Simulation summary

compound  system  method  remark  result
W on Hf's site near the interface of amorphous HfO2 on monolayer WSe2  2.7 Å into the amorphous HfO2 from interface 1, at a site bonded to 7 O  HSE06+D3(BJ)  one site in one model; one charge is only metastable; the glass itself may hold the carrier; includes a wider rearrangement of the stack; not converged with the cell's size; this method missed its lab check  trap level E_t(0/-1) measured from E_V of the WSe2 monolayer 2.10 eV; (0/-1) transition level below the conduction band minimum of monolayer WSe2 -0.35 eV; defect level (0/-1) above E_V of a-HfO2 4.45 eV; (0/-1) charge transition level below the CBM of amorphous HfO2 1.11 eV; trap level E_t(-1/-2) measured from E_V of the WSe2 monolayer 2.16 eV; (-1/-2) transition level below the conduction band minimum of monolayer WSe2 -0.41 eV
O vacancy near the interface of amorphous Al2O3 on monolayer WSe2  within a-Al2O3, 5.5 Å beyond interface 2, first shell of 3 Al  HSE06+D3(BJ)  one site in one model; one charge is only metastable; includes a wider rearrangement of the stack; an unsure charge correction; a lower structure may be missing; this method missed its lab check  trap level E_t(+2/+1) measured from E_V of the WSe2 monolayer 2.06 eV; (+2/+1) transition level below the conduction band minimum of monolayer WSe2 -0.31 eV; defect level (+2/+1) above E_V of a-Al2O3 4.37 eV; (+2/+1) charge transition level below the CBM of amorphous Al2O3 1.07 eV